amorphous InGaZnO_x (In/Ga/Zn molar ratio 1/3/6), Zn atom (bonded to 4 O; 3.71 Å from the defect) at interstitial H (charge -1; as H on metal; nearest metals Ga at 1.6 Å, Zn at 2.1 Å, In at 2.7 Å, Zn at 3.2 Å and Ga at 3.3 Å) / r2SCAN meta-GGA (remark: such values missed their lab check; a learned potential made the glass; usually not the lowest form at this charge; includes a lasting rearrangement of the glass) / zinc-67 quadrupolar coupling C_Q -23.8 MHz / quadrupolar asymmetry 0.78
amorphous InGaZnO_x (In/Ga/Zn molar ratio 3/1/2), Zn atom (bonded to 5 O at 2.00 to 2.26 Å), defect-free, quenched sample 5 / r2SCAN with semicore states (remark: such values missed their lab check; a learned potential made the glass) / zinc-67 quadrupolar coupling C_Q -8.8 MHz
β-trisilicon tetranitride, carbon interstitial (C$_{\mathrm{i}}$), charge 0, spin 1, about Cs symmetry, nucleus: Si with 3 N at 1.72 to 1.73 Å and 1 C at 1.86 Å, 2.55 Å from the atom with the most spin, mean of 2 alike / HSE06 hybrid DFT / atomic spin population (Voronoi partitioning) 0.058 electrons / atomic s spin population ρ$_{s}$ (PAW sphere) 0.017 electrons / integrated p spin density inside the atomic PAW sphere 0.026 electrons / atomic d spin population ρ$_{d}$ (PAW sphere) 0.004 electrons
α-AlF3(01-12) at its fivefold site, ligand transfer F* + TiCl4 → Cl* + TiFCl3, which hands Cl to a top Al atom (originally bonded to 5 F), 1.92 nm² cell / r2SCAN+rVV10 (remark: not checked against measurements; the ligand ends on another atom) / reaction energy from the separated reactants to the separated products 0.14 eV / desorption energy of the volatile product 0.67 eV
O3 adsorbed on bare TiN(111), ending in Ti, coverage 1.08 per nm², reacted: split into 3 × O (on Ti), 2 O-O bonds opened / vdW-DF2 / d$_{min}$(O_ads-Ti_surf) 1.96 angstrom
gas-phase protolysis Ti(N(CH3)2)4 + CH3OH → Ti(N(CH3)2)3(CH3O) + HN(CH3)2 / PBE0-D3(BJ)//ωB97X-D3(BJ) (remark: the same calculation in ωB97M-V missed its lab check on activation energies) / activation enthalpy ΔH‡ at 298 K for the singlet pathway from isolated reactants -9.6 kJ mol⁻¹
clean p(2×2) Si(100) with tilted (buckled) surface dimers and adsorbed NH$_{3}$, coverage 0.85 per nm², intact / r2SCAN+rVV10 (remark: this method missed its lab check) / adsorption energy, negative when adsorption is favourable -1.64 eV
indium gallium zinc oxide (space group P2/m), zinc–zinc defect pair (Zn$_{\mathrm{Ga}}$–Zn$_{\mathrm{Ga}}$), with its cations ordered, in its lowest form at each charge / HSEsol (remark: the supercell may bias an open shell's anisotropy; not checked against measurements) / minimum eigenvalue of the elastic dipole tensor P(q = -1), electron chemical potential at the VBM (positive for a defect that expands the host) 2.8 eV / second-largest principal value of the elastic dipole tensor P$_{ij}$ at q = -1 with the Fermi level at the valence band edge (positive sign for expansion) 5.5 eV / maximum principal elastic dipole, charge -1, E$_{F}$ − E$_{VBM}$ = 0 (positive for expansion) 9.8 eV
[Zr(O$_{2}$)(OH)$_{3}$(H$_{2}$O)]⁻(aq), roughly trigonal prismatic, singlet, ligand bound by 2 O; ligand, in any protonation state: peroxide / B3LYP-D4/C-PCM with no outer waters / max. harmonic vib. freq. 3834 cm^-1
adsorbate-free GaN(10$\bar{1}$0) at an in-plane lattice strain of +3.0%, reaction NH3(g) → NH2* + H* (dissociative adsorption; NH2 goes to the Ga atom and H to the N atom) at two bonded surface atoms (bare Ga and bare N), 1.40 nm² cell / HSE06-D3(BJ)//r2SCAN+rVV10 (remark: r2SCAN+rVV10 missed its lab check on barriers) / E$_{a}$ (relative to the adsorbed state) 0.75 eV / ΔE‡ measured from the infinitely separated reactants -0.79 eV / reverse barrier 1.18 eV
uncovered (110) face of molybdenum, surface Mo atom (bonded to 10 Mo, and to Si of the adsorbate; level with the adsorbate-free surface's top heavy atom; one of 2 alike) beside reacted SiCl4 (split into ClSi (on Mo) and 3 × Cl (on Mo)), coverage 0.89 per nm² / PBEsol ΔSCF on r2SCAN+rVV10 geometries (remark: its lab check passed, but had no case like this; other products may be lower) / BE(Mo 3d5/2) relative to the Fermi edge with single-line experimental calibration 227.53 eV / XPS chemical shift of Mo 3d5/2 from the substrate component -0.36 eV
monoclinic (P21/c) Hf0.5Zr0.5O2, stress-free, one quasi-random Hf16Zr16O64 cell / HSE06 hybrid DFT / one third of the trace of the static dielectric tensor at fixed strain 18.1 / smallest eigenvalue of the static ε$_{r}$ tensor at zero strain change 15.2 / intermediate principal value of the clamped static dielectric tensor 18.6 / largest principal static dielectric constant at fixed strain 20.4
cobalt disilicide (space group Fm$\bar{3}$m), Co–vacancy pair on the Si sublattice / RPBE (remark: the same calculation in r2SCAN missed its lab check on diffusion in compounds; its lowest form is 2 × Si vacancy plus Co interstitial) / effective defect formation energy in the stoichiometric compound at 300 °C 3.89 eV
polar orthorhombic (Pca21) Hf0.5Zr0.5O2 with Ga on 6.25% of the cation sites and compensating vacancies on 1.56% of the O sites, (001) film at -3% biaxial strain, one quasi-random Hf15Zr15Ga2O63 cell, uniform polarization reversal with oxygen crossing the cation planes, through Pbcm / r2SCAN+rVV10 (remark: this method missed its lab check; real films switch at far lower fields) / ideal coercive field from the steepest point of the switching energy profile, forward 13.4 MV/cm / backward intrinsic coercive field (maximum-slope estimate from the switching path) 12.0 MV/cm
yttrium-doped zinc blende GaN, 25 at.% on the cation sublattice, stress-free, one quasi-random Ga36Y12N48 cell / HSE06 on r2SCAN+rVV10 geometries (remark: not checked against measurements) / total energy difference with respect to the wurtzite phase 82.9 meV per formula unit
chlorinated m-HfO$_{2}$($\bar{1}$11) with 9.2 Cl/nm², reaction Hf(hfac)3* + Cl* → Hf vacancy + HfCl(hfac)3(g) at a top Hf atom (originally bonded to 4 O and 3 Cl), 1.31 nm² cell / ωB97M-V//r2SCAN+rVV10 (remark: not checked against measurements; a state may be metastable; crowded by its periodic images; includes the strain of a crowded layer; may include a rearrangement of the surface) / energy cost of releasing the etch product from the surface into the gas phase 2.10 eV
freestanding (001)-oriented rutile GeO$_{2}$ (P42/mnm) film 13 cation layers thick, bare / one-shot HSE06 on r2SCAN+rVV10 orbitals and geometries (remark: this method missed its lab check; the k-mesh can miss a band edge) / IP (bulk VBM, average of both sides) 8.03 eV
gaseous [YI3]2 / PBE0-D3(BJ) / r$_{min}$(Y–I), centre to ligand 2.800 angstrom / longest Y-I bond length, centre to ligand 3.308 angstrom / IAO charge on the central Y 0.84 e / central-atom Y charge from Bader charge analysis 1.95 e / interatomic distance between the two central atoms 3.725 angstrom
gas-phase dissociative electron attachment e⁻ + SnCl2(NHMe2) → SnCl(NHMe2) + Cl⁻ / ωB97M-V//ωB97X-D3(BJ) (remark: not checked against measurements) / thermochemical threshold at 0 K 0.61 eV
Ti2AlN (space group P63/mmc), interstitial H, another low site, H next to 3 Al and 2 Ti, 1.72 Å from the nearest ideal Al site / PBEsol on rescaled r2SCAN geometries (remark: not checked against measurements) / energy relative to the most stable r2SCAN site (H with 1 Al and 3 Ti neighbors) excluding zero-point energy 0.16 eV
the gas-phase reaction ZnMe(SiMe3) → ZnMe + SiMe3 / a collision-limit estimate on ωB97M-V//PBE0-D3(BJ) (remark: not checked against measurements) / log10 of the upper-bound first-order rate constant (s⁻¹) in the high-pressure limit at 200 °C -13.5 / log10 of the upper-bound first-order rate constant (s⁻¹) in the high-pressure limit at 300 °C -8.0 / log10 of the upper-bound first-order rate constant (s⁻¹) in the high-pressure limit at 400 °C -4.1
freestanding (111) film of orthorhombic TiO$_{2}$ (brookite, space group Pbca) with a thickness of 2 cation layers, indexed on a 9.2 × 5.4 × 5.1 Å cell, bare / r2SCAN+rVV10 (remark: the same calculation in HSE06 missed its lab check; the k-mesh can miss a band edge) / ionisation energy from the bulk band edge (face with the higher vacuum level) 7.42 eV / ionization energy from the bulk VBM at the surface with the lower vacuum level 7.30 eV
barium palladium phosphide BaPd$_{2}$P$_{2}$ (space group P4/mmm), r2SCAN structure / HSE06 + Boltzmann transport with a constant mean free path (remark: the same calculation in r2SCAN missed its lab check; so anisotropic that a polycrystal's value can lie far from the mean) / ordinary low-field Hall coefficient R$_{H}$ for B ∥ a at 295 K (negative for electrons) 3.04 ×10⁻¹⁰ m³/C / ordinary part of the weak-field Hall coefficient at 295 K for H//c (R$_{H}$ < 0 if electron-like) -1.37 ×10⁻¹⁰ m³/C / orientationally averaged weak-field ordinary Hall coefficient at 295 K 1.57 ×10⁻¹⁰ m³/C
short-circuited IrO$_{2}$(101)/AlN(0001)/IrO$_{2}$(101) capacitor with a wurtzite film and O-terminated electrodes, 8 cation planes thick, rutile IrO2 strained to fit the film, single domain, polarized from bottom to top, with one N moved from the film's outermost layer into the electrode at the bottom interface, one per 50 Å², neutral cell / spin-polarized r2SCAN+rVV10 on geometries relaxed without spin (remark: not checked against measurements; an electrode reconstructed; the vacancy moved or changed its form; the defect is spread over several sites) / E(N moved into electrode) − E(N on its original site) -1.07 eV
amorphous In-Ga-Zn oxide (In:Ga:Zn = 2:1:1), O atom (neighbours Zn at 1.96 Å (which has 4 O), Zn at 2.23 Å (5 O), In at 2.24 Å (4 O), In at 2.28 Å (6 O); 2.89 Å from the defect) at an O vacancy holding one H (charge +1; as H on metal; the missing O was bonded to 2 In and 1 Ga; nearest metals In at 2.1 Å, In at 2.4 Å, Zn at 2.6 Å, Ga at 2.7 Å and Zn at 3.1 Å) / r2SCAN meta-GGA (remark: not checked against measurements; a learned potential made the glass; without the cell's charged background, about 0.2 eV higher per unit of positive charge; with the core hole its sign may differ) / initial-state oxygen 1s core-electron binding energy minus its mean value in the film without defects 0.45 eV / O 1s binding energy shift without final-state effects, relative to the same atom in the absence of the defect 0.23 eV
Al,Gd-codoped m-ZrO$_{2}$ (P21/c), 6.25% Al and 6.25% Gd per cation site, compensating V_O on 3.12% of O sites, stress-free, one quasi-random Zr28Al2Gd2O62 cell / HSE06 hybrid DFT (remark: not checked against measurements; 4f levels left out) / calculated band gap (counting any defect levels) 5.1 eV
gas-phase oxidative addition Rh(hfac)(CO)2 + H2 → RhH2(hfac)(CO)2, hfac: hexafluoroacetylacetonate / r2SCAN-D4//ωB97X-D3(BJ) (remark: the same calculation in ωB97M-V missed its lab check on transition metals' reaction enthalpies) / enthalpy of reaction at 298 K 38.1 kJ mol⁻¹
Hf-Au compound HfAu$_{3}$ (space group Pmmn), r2SCAN structure, axes a < c < b / r2SCAN meta-GGA / product of bulk resistivity and electron mean free path for current along a, with constant mean free path 16.2 ×10⁻¹⁶ Ω m² / (ρ₀λ)_b, constant mean free path 9.45 ×10⁻¹⁶ Ω m² / c-axis ρ₀λ figure of merit in the constant-mean-free-path approximation 22.2 ×10⁻¹⁶ Ω m² / product of bulk resistivity and electron mean free path ρ$_{0λ}$ (constant λ, conductivity averaged over directions) 14.1 ×10⁻¹⁶ Ω m²
the gas-phase dissociation BH(NH2)⁻ → B(NH2) + H⁻ / ωB97M-V//ωB97X-D3(BJ) (remark: not checked against measurements; more diffuse functions might bind the anion more; the ion is at best metastable) / dissociation energy at 0 K 1.98 eV
amorphous indium zinc oxide with an atomic In:Zn ratio of 1:5, Zn atom (bonded to 4 O at 1.94 to 1.98 Å) (the higher in coupling of 2 such), defect-free, quenched sample 1 / r2SCAN with semicore states (remark: such values missed their lab check; a learned potential made the glass) / zinc-67 quadrupolar coupling C_Q 12.0 MHz
zinc-blende SiC (3C, F-43m) with 3.7% As substitution on the C sublattice (1.8×10²¹ dopants/cm³), periodic array of neutral dopants, at the undoped r2SCAN lattice, no spin-orbit coupling / LAK on r2SCAN geometries (remark: not checked against measurements) / E$_{F}$ − E$_{C}$ (undoped host with the same number of electrons in jellium) 0.699 eV
isolated neutral Y–La atom pair, lowest electronic state found, spin-unrestricted / scalar-relativistic r2SCAN / ⟨S²⟩ value at R = 1.4 Å 6.01 / ⟨S²⟩ value at R = 1.5 Å 6.01 / ⟨S²⟩ value at R = 1.6 Å 6.01 / ⟨S²⟩ value at R = 1.8 Å 6.01 / ⟨S²⟩ value at R = 2 Å 0.00 / ⟨S²⟩ value at R = 2.2 Å 0.00